{"formula": "CdSe2", "sg": "Pnnm", "xc": "r²SCAN+rVV10", "density [g/cm3]": 5.97, "energy above the convex hull of competing phases [meV atom⁻¹]": 58, "E_coh per atom [eV/atom]": 2.67}
{"formula": "InO3Ta", "sg": "Fd-3m", "xc": "r2SCAN meta-GGA", "density [g/cm3]": 7.71, "energy above the convex hull of competing phases [meV atom⁻¹]": 58, "E_coh per atom [eV/atom]": 6.21, "D(EF) [per eV per atom]": 0.05}
{"formula": "Co4Sb9Sn3Y", "sg": "R3", "xc": "r²SCAN+rVV10", "density [g/cm3]": 7.91, "energy above the convex hull of competing phases [meV atom⁻¹]": 44, "E_coh per atom [eV/atom]": 3.74}
{"formula": "FeSi-type GaPt", "xc": "r2SCAN meta-GGA", "density [g/cm3]": 14.76, "energy above the convex hull of competing phases [meV atom⁻¹]": 35, "E_coh per atom [eV/atom]": 4.92, "D(EF) [per eV per atom]": 0.22}
{"formula": "Ba3FeMoO9Tc", "sg": "P4mm", "xc": "r2SCAN meta-GGA", "density [g/cm3]": 6.73, "energy above the convex hull of competing phases [meV atom⁻¹]": 33, "E_coh per atom [eV/atom]": 5.71, "D(EF) [per eV per atom]": 0.25}
{"formula": "Co3Ge2Mn3Te4", "sg": "P-6m2", "xc": "r2SCAN meta-GGA", "density [g/cm3]": 6.62, "energy above the convex hull of competing phases [meV atom⁻¹]": 135, "E_coh per atom [eV/atom]": 3.62, "D(EF) [per eV per atom]": 0.58}
{"formula": "Ba3Lu2O9Y2", "sg": "R3", "xc": "r2SCAN meta-GGA", "density [g/cm3]": 6.79, "energy above the convex hull of competing phases [meV atom⁻¹]": -1, "E_coh per atom [eV/atom]": 6.52}
{"formula": "PbHfV2O8", "sg": "P-1", "xc": "r²SCAN+U", "density [g/cm3]": 7.11}
{"formula": "BaAg4Cd", "sg": "Cmmm", "xc": "DFT (PBEsol)", "density [g/cm3]": 8.41, "energy above the convex hull of competing phases [meV atom⁻¹]": 1, "D(EF) [per eV per atom]": 0.49}
{"formula": "Hf2MgN3", "sg": "Immm", "xc": "r2SCAN meta-GGA", "density [g/cm3]": 10.44, "energy above the convex hull of competing phases [meV atom⁻¹]": 18, "E_coh per atom [eV/atom]": 6.56, "D(EF) [per eV per atom]": 0.18}
{"formula": "Ba2OS", "sg": "Pmmn", "xc": "r²SCAN+rVV10", "density [g/cm3]": 4.84, "energy above the convex hull of competing phases [meV atom⁻¹]": 65, "E_coh per atom [eV/atom]": 5.17}
{"formula": "CaY3Te3I2", "sg": "P3m1", "xc": "r²SCAN+rVV10", "density [g/cm3]": 5.37, "energy above the convex hull of competing phases [meV atom⁻¹]": 34, "E_coh per atom [eV/atom]": 4.49, "D(EF) [per eV per atom]": 0.33}
{"formula": "AlBe4Fe", "sg": "F-43m", "xc": "r2SCAN meta-GGA", "density [g/cm3]": 3.62, "energy above the convex hull of competing phases [meV atom⁻¹]": -50, "D(EF) [per eV per atom]": 0.26}
{"formula": "ZnIn6SiAs2Se9", "sg": "P3m1", "xc": "r²SCAN+rVV10", "density [g/cm3]": 4.71, "energy above the convex hull of competing phases [meV atom⁻¹]": 45, "E_coh per atom [eV/atom]": 3.35}
{"formula": "Na2ZnSn4Ge", "sg": "Cc", "xc": "r2SCAN meta-GGA", "density [g/cm3]": 5.13, "energy above the convex hull of competing phases [meV atom⁻¹]": -6, "E_coh per atom [eV/atom]": 2.74}
{"formula": "Sc2HfTaOs4", "sg": "P4/mmm", "xc": "r2SCAN meta-GGA", "density [g/cm3]": 15.34, "energy above the convex hull of competing phases [meV atom⁻¹]": -8, "E_coh per atom [eV/atom]": 7.48, "D(EF) [per eV per atom]": 0.26}
{"formula": "CdTe2", "sg": "Pa-3", "xc": "r²SCAN+rVV10", "density [g/cm3]": 6.62, "energy above the convex hull of competing phases [meV atom⁻¹]": 39, "E_coh per atom [eV/atom]": 2.42}
{"formula": "Nb2SnZr", "sg": "P42/mmc", "xc": "r2SCAN meta-GGA", "density [g/cm3]": 8.32, "energy above the convex hull of competing phases [meV atom⁻¹]": 121, "E_coh per atom [eV/atom]": 5.65, "D(EF) [per eV per atom]": 1.40}
{"formula": "AlSiTi", "sg": "Cmcm", "xc": "r2SCAN meta-GGA", "density [g/cm3]": 3.82, "energy above the convex hull of competing phases [meV atom⁻¹]": 56, "D(EF) [per eV per atom]": 0.37}
{"formula": "CdNiPd2O6", "sg": "Cmmm", "xc": "r²SCAN+U", "density [g/cm3]": 7.26, "energy above the convex hull of competing phases [meV atom⁻¹]": 51}
{"formula": "CdHg6", "sg": "R-3", "xc": "r2SCAN meta-GGA", "density [g/cm3]": 11.99, "E_coh per atom [eV/atom]": 0.55, "D(EF) [per eV per atom]": 0.28}
{"formula": "Mn3Fe4Co8Zn", "sg": "Pm-3m", "xc": "r2SCAN meta-GGA", "density [g/cm3]": 8.34, "energy above the convex hull of competing phases [meV atom⁻¹]": 48, "E_coh per atom [eV/atom]": 4.38, "D(EF) [per eV per atom]": 0.72}
{"formula": "SZn2", "sg": "Pa-3", "xc": "HSE06 hybrid DFT", "density [g/cm3]": 4.62, "energy above the convex hull of competing phases [meV atom⁻¹]": 539}
{"formula": "Mg4ReRu3B16", "sg": "Pm", "xc": "r²SCAN+rVV10", "density [g/cm3]": 5.61, "energy above the convex hull of competing phases [meV atom⁻¹]": 71, "E_coh per atom [eV/atom]": 5.88, "D(EF) [per eV per atom]": 0.19}